At the r²SCAN level, lead at the copper position (PbCu) in stannite CCdTS (1 in 8) shows a lattice constant a of 5.672 Å, a lattice constant c of 11.13 Å, a mean distance from the doped site to its 4 nearest neighbours of 2.782 Å and a change in volume per atom of 5.539 %.
According to r²SCAN, silicon at the aluminum position (SiAl) (site 2 of 3) in Al2S3 (aluminium sulphide) in R-3 (1 in 16) has a substitution energy of 3.02 eV.
At the SOGGA11 level, zinc at the aluminum position (ZnAl) (14-fold site) in IrCuAl2 in Cmme (1 in 24) shows a density of states within about 0.4 eV of the Fermi level of 0.062 states/eV per atom.
At the r2SCAN+D4 level, Rb2Cd2OSe2 in C2/m shows a hole mass (harmonic mean over directions) of 0.676 m_e.
At the optPBE-vdW level, Ag2Cu3F8 in C2/m shows a net magnetic moment of 0.23 μB/atom.
According to HSE06, MgZr6Bi2 in P-62m has a density of states within about 0.2 eV of the Fermi level of 0.482 states/eV per atom.
According to HSE06, CdZn4Te5 in Cm has a shortest distance between two atoms of 2.654 Å.
According to r2SCAN+rVV10, NiTi2O5 in Cmcm has a net magnetic moment of 0.25 μB/atom.
According to PBEsol, the (100) PdTl2Br2Cl4 surface in I4/mmm (13.9 Å film) has a computed band gap of 0.65 eV.
At the PBEsol level, carbon at the phosphorus position (CP) (site 1 of 3) in Ga6Al2N5P3 in Pm (1 in 6) (remark: doubtful) shows a net spin moment of the cell of 0.104 μB and a largest spin moment on one atom of 0.040 μB.
According to PBEsol, the (11-20) Ti2NbMoC4 surface in R-3m (4.6 Å film) has a density of states within about 0.2 eV of the Fermi level of 0.527 states/eV per atom.
At the r2SCAN+D3(BJ) level, Zr2PS2 in R-3m shows a density of states within about 0.4 eV of the Fermi level of 0.334 states/eV per atom.